Relaxed structures from a DFT study of the reaction Si-O-H* + AlMe3 → Si-O-AlMe2* + CH4 (next cycle's ligand exchange; following O-H* + SiCl4 → O-SiCl3* + HCl and then O-SiCl3* + H2O → O-SiCl2(OH)* + HCl and then O-SiCl2(OH)* + H2O → O-SiCl(OH)2* + HCl and then O-SiCl(OH)2* + H2O → O-Si(OH)3* + HCl; the grafted Si is bonded to one O of the surface) on α-cristobalite SiO2(101) with 4.9 single silanols per nm²

They can include metastable forms, forms that only their symmetry keeps from distorting, and reference structures, such as a clean host or a free molecule. Many lattices were held, and may come from another functional. Learned potentials proposed many of the starting structures, and made any amorphous part.

A slab (1 Al, 2 C, 23 H, 67 O and 33 Si atoms), relaxed in r2SCAN+rVV10 with the first 40 atoms held:
126
Lattice="12.8567 0 0 -2.0524 12.6918 0 0 0 27.5" pbc="T T F"
H 7.08 2.814 6
H 3.353 5.987 6
H -0.375 9.16 6
H 8.755 12.333 6
H 1.73 0.184 6.474
H 10.859 3.357 6.474
H 7.132 6.53 6.474
H 3.405 9.703 6.474
O 5.86 1.102 7.332
O 2.133 4.275 7.332
O 11.262 7.448 7.332
O 7.535 10.621 7.332
Si 6.589 2.542 7.355
Si 2.862 5.715 7.355
Si -0.866 8.888 7.355
Si 8.264 12.061 7.355
Si 2.254 0.294 7.843
O 9.266 0.518 7.774
Si 11.383 3.467 7.843
O 5.539 3.691 7.774
Si 7.656 6.64 7.843
O 1.812 6.864 7.774
Si 3.929 9.813 7.843
O 10.942 10.037 7.774
O 0 2.816 7.898
O 9.129 5.989 7.898
O 5.402 9.162 7.898
O 1.675 12.335 7.898
Si 5.232 0.017 8.345
O 2.383 1.84 8.29
Si 1.505 3.19 8.345
O 11.512 5.013 8.29
Si 10.634 6.363 8.345
O 7.785 8.186 8.29
Si 6.907 9.536 8.345
O 4.058 11.358 8.29
O 7.806 2.577 8.414
O 4.078 5.75 8.414
O 0.351 8.923 8.414
O 9.48 12.096 8.414
Si 10.773 11.234 8.842
Si 9.113 1.718 8.86
O 10.41 2.68 8.865
Si 5.379 4.893 8.856
O 6.681 5.848 8.864
Si 1.652 8.064 8.852
O 2.951 9.026 8.865
O -0.777 12.19 8.871
O 5.209 0.634 9.838
O 1.498 3.862 9.806
O 10.683 7.023 9.814
O 6.913 10.203 9.818
O 1.487 7.456 10.339
O 10.504 10.617 10.305
O 9.005 1.148 10.375
O 5.201 4.323 10.36
O 9.259 5.333 11.207
Si 4.628 0.478 11.337
Si 0.91 3.662 11.284
Si 10.015 6.763 11.252
O 5.502 8.555 11.263
Si 6.295 9.966 11.288
O 0.23 2.189 11.37
O 1.778 11.772 11.472
O -0.16 4.813 11.642
O 8.966 7.942 11.586
O 3.633 1.711 11.669
O 5.291 11.167 11.69
O -0.283 10.132 11.85
Si 11.098 10.767 11.798
Si 9.497 1.38 11.909
Si 5.731 4.56 11.878
Si 1.996 7.694 11.86
O 7.198 3.925 12.09
O 3.464 7.074 12.107
O 10.986 0.805 12.203
O 5.871 6.129 12.222
O 2.126 9.267 12.184
O -1.598 12.339 12.157
O 9.591 2.948 12.273
O 2.131 3.797 12.324
O 5.874 0.564 12.365
Si 12.562 1.047 12.379
Si 8.736 4.313 12.357
O 11.168 6.801 12.387
Si 5.001 7.483 12.377
O 7.496 9.98 12.375
Si 1.187 10.565 12.378
Si 8.778 9.066 12.742
Si 3.391 2.882 12.77
Si -0.355 5.973 12.767
O 0.939 6.937 12.828
O 10.099 10.002 12.813
Si 5.091 12.346 12.786
O 8.46 0.593 12.86
O 4.705 3.812 12.883
O 8.933 5.025 13.812
O 0.155 1.553 13.911
O 5.197 8.13 13.856
O 1.137 10.952 13.92
H 1.094 1.89 13.963
O 2.868 2.271 14.176
H 9.81 4.935 14.211
O -0.707 5.325 14.217
H 6.1 8.118 14.205
O 8.409 8.348 14.154
H 8.759 7.46 14.302
O 4.711 11.759 14.255
H 9.001 11.868 14.358
H 4.953 10.854 14.476
H 3.397 1.579 14.659
H -0.015 4.936 14.757
H 2.937 12.684 15.139
Si 0.914 11.722 15.329
O 4.082 0.26 15.35
C 9.214 12.162 15.391
O -0.515 12.378 15.47
Al 0.028 0.55 15.611
H 8.323 12.688 15.754
H 9.285 11.228 15.962
O 1.275 10.598 16.447
H 1.045 2.626 16.744
H 12.136 2.721 16.787
C 0.131 2.036 16.883
H 1.057 10.803 17.358
H 0.138 1.703 17.927

A slab (1 Al, 2 C, 23 H, 67 O and 33 Si atoms), relaxed in r2SCAN+rVV10 with the first 40 atoms held:
126
Lattice="12.8567 0 0 -2.0524 12.6918 0 0 0 27.5" pbc="T T F"
H 7.08 2.814 6
H 3.353 5.987 6
H -0.375 9.16 6
H 8.755 12.333 6
H 1.73 0.184 6.474
H 10.859 3.357 6.474
H 7.132 6.53 6.474
H 3.405 9.703 6.474
O 5.86 1.102 7.332
O 2.133 4.275 7.332
O 11.262 7.448 7.332
O 7.535 10.621 7.332
Si 6.589 2.542 7.355
Si 2.862 5.715 7.355
Si -0.866 8.888 7.355
Si 8.264 12.061 7.355
Si 2.254 0.294 7.843
O 9.266 0.518 7.774
Si 11.383 3.467 7.843
O 5.539 3.691 7.774
Si 7.656 6.64 7.843
O 1.812 6.864 7.774
Si 3.929 9.813 7.843
O 10.942 10.037 7.774
O 0 2.816 7.898
O 9.129 5.989 7.898
O 5.402 9.162 7.898
O 1.675 12.335 7.898
Si 5.232 0.017 8.345
O 2.383 1.84 8.29
Si 1.505 3.19 8.345
O 11.512 5.013 8.29
Si 10.634 6.363 8.345
O 7.785 8.186 8.29
Si 6.907 9.536 8.345
O 4.058 11.358 8.29
O 7.806 2.577 8.414
O 4.078 5.75 8.414
O 0.351 8.923 8.414
O 9.48 12.096 8.414
Si 9.106 1.72 8.848
Si 5.383 4.897 8.849
Si 10.773 11.235 8.847
O 10.411 2.671 8.868
O 6.682 5.854 8.864
Si 1.651 8.065 8.856
O 2.953 9.024 8.867
O -0.774 12.186 8.871
O 5.21 0.623 9.846
O 1.544 3.788 9.847
O 10.683 7.015 9.818
O 6.941 10.208 9.812
O 8.894 1.142 10.343
O 10.504 10.629 10.316
O 5.233 4.334 10.354
O 1.481 7.475 10.351
O 9.354 5.255 11.218
O 5.533 8.484 11.173
Si 4.629 0.417 11.338
Si 0.949 3.548 11.329
Si 10.062 6.71 11.27
Si 6.317 9.894 11.258
O 0.2 2.117 11.37
O 1.792 11.703 11.436
O 8.987 7.857 11.639
O 3.66 1.638 11.744
O -0.09 4.741 11.66
O 5.267 11.055 11.674
Si 9.494 1.302 11.839
Si 11.09 10.758 11.816
O 10.957 0.648 11.941
Si 5.783 4.56 11.864
Si 1.997 7.672 11.877
O -0.295 10.098 11.853
O 7.247 3.919 12.073
O 3.481 7.064 12.078
O -1.594 12.307 12.24
O 9.61 2.848 12.28
O 5.904 6.124 12.252
Si 5.017 7.469 12.334
O 2.106 9.235 12.267
O 5.886 0.463 12.368
Si 12.477 0.991 12.384
O 2.129 3.628 12.436
Si 8.798 4.243 12.364
O 11.236 6.766 12.38
O 7.491 9.904 12.366
Si 1.166 10.544 12.385
Si 5.125 12.271 12.714
O 8.493 0.484 12.823
Si 3.476 2.827 12.839
O 4.749 3.815 12.842
Si -0.313 5.9 12.773
O 0.977 6.871 12.844
Si 8.786 9.014 12.756
O 10.088 9.972 12.819
O 9.002 4.939 13.821
O 5.207 8.219 13.775
O 12.581 1.536 13.905
O 1.092 11.017 13.904
H 9.893 4.879 14.195
O -0.696 5.24 14.212
H 6.091 8.15 14.164
O 8.397 8.349 14.19
O 4.82 11.597 14.218
O 3.281 2.27 14.345
H 4.863 10.628 14.276
H 8.791 7.496 14.406
H 0.188 0.94 14.519
H -0.165 4.504 14.531
H 6.78 2.138 14.615
H 3.957 1.653 14.713
H 2.112 1.105 15.003
O 1.817 0.216 15.286
Si 1.046 11.882 15.276
O 4.446 0.071 15.373
C 7.039 1.63 15.553
H 8.132 1.568 15.59
Al 4.106 12.589 15.767
H 6.736 2.314 16.356
O 0.863 10.761 16.436
H 3.99 10.319 16.978
C 4.463 11.289 17.179
H 0.718 11.074 17.331
H 5.534 11.105 17.32
H 4.076 11.621 18.149

A slab (1 Al, 2 C, 23 H, 67 O and 33 Si atoms), relaxed in r2SCAN+rVV10 with the first 40 atoms held:
126
Lattice="12.8567 0 0 -2.0524 12.6918 0 0 0 27.5" pbc="T T F"
H 7.08 2.814 6
H 3.353 5.987 6
H -0.375 9.16 6
H 8.755 12.333 6
H 1.73 0.184 6.474
H 10.859 3.357 6.474
H 7.132 6.53 6.474
H 3.405 9.703 6.474
O 5.86 1.102 7.332
O 2.133 4.275 7.332
O 11.262 7.448 7.332
O 7.535 10.621 7.332
Si 6.589 2.542 7.355
Si 2.862 5.715 7.355
Si -0.866 8.888 7.355
Si 8.264 12.061 7.355
Si 2.254 0.294 7.843
O 9.266 0.518 7.774
Si 11.383 3.467 7.843
O 5.539 3.691 7.774
Si 7.656 6.64 7.843
O 1.812 6.864 7.774
Si 3.929 9.813 7.843
O 10.942 10.037 7.774
O 0 2.816 7.898
O 9.129 5.989 7.898
O 5.402 9.162 7.898
O 1.675 12.335 7.898
Si 5.232 0.017 8.345
O 2.383 1.84 8.29
Si 1.505 3.19 8.345
O 11.512 5.013 8.29
Si 10.634 6.363 8.345
O 7.785 8.186 8.29
Si 6.907 9.536 8.345
O 4.058 11.358 8.29
O 7.806 2.577 8.414
O 4.078 5.75 8.414
O 0.351 8.923 8.414
O 9.48 12.096 8.414
Si 9.105 1.717 8.85
Si 5.383 4.896 8.845
Si 10.776 11.24 8.839
O 10.409 2.672 8.867
O 6.681 5.854 8.863
Si 1.652 8.064 8.853
O 2.949 9.029 8.866
O -0.771 12.188 8.87
O 1.558 3.816 9.833
O 10.663 7.02 9.819
O 6.948 10.203 9.815
O 5.181 0.573 9.868
O 8.898 1.125 10.337
O 5.233 4.309 10.339
O 1.495 7.464 10.346
O 10.529 10.644 10.314
O 5.477 8.56 11.201
O 0.194 2.165 11.335
Si 0.945 3.591 11.306
O 9.322 5.322 11.272
Si 10.052 6.763 11.289
Si 6.305 9.946 11.267
Si 4.67 0.472 11.395
O -0.096 4.782 11.63
O 3.703 1.717 11.735
O 9.021 7.945 11.667
O 5.306 11.156 11.652
O 1.811 11.786 11.676
Si 9.509 1.316 11.827
Si 5.806 4.579 11.832
Si -1.743 10.825 11.804
O 10.977 0.66 11.921
Si 2.021 7.658 11.866
O -0.279 10.142 11.875
O 7.248 3.898 12.054
O 5.957 6.155 12.141
O 3.499 7.05 12.086
O 9.644 2.877 12.2
O 2.126 9.231 12.237
O -1.544 12.376 12.202
Si 5.04 7.471 12.324
O 5.948 0.565 12.381
Si 12.489 1.037 12.354
O 2.12 3.678 12.419
Si 8.794 4.244 12.367
O 11.249 6.806 12.378
O 7.468 9.916 12.388
Si 1.183 10.518 12.442
Si 3.485 2.912 12.814
O 4.745 3.911 12.843
Si -0.312 5.922 12.761
O 0.981 6.892 12.839
Si 8.811 9.106 12.782
O 10.093 10.094 12.816
Si 5.151 12.318 12.766
O 8.529 0.539 12.857
O 5.263 8.126 13.797
O 12.593 1.605 13.868
O 8.95 4.833 13.866
O 1.058 10.747 14.06
H 9.847 4.919 14.214
O -0.675 5.247 14.196
H 6.124 7.979 14.211
O 4.784 11.666 14.221
O 3.284 2.357 14.327
H -1.269 8.38 14.33
O 8.518 8.503 14.257
H 5.092 10.77 14.402
H 0.185 1.017 14.498
H -0.19 4.459 14.464
H 4.007 1.804 14.688
H 2.2 1.139 14.818
H 9.285 8.264 14.792
H 3.257 12.343 15.031
O 1.876 0.264 15.131
O 4.458 0.094 15.213
H 2.084 7.161 15.275
H 3.159 8.555 15.301
Si 1.04 11.9 15.313
C -1.114 8.672 15.374
H 11.02 9.459 15.62
Al 0.717 9.307 15.653
C 2.256 8.13 15.753
H 11.537 7.794 15.997
O 0.861 10.858 16.495
H 2.499 7.933 16.804
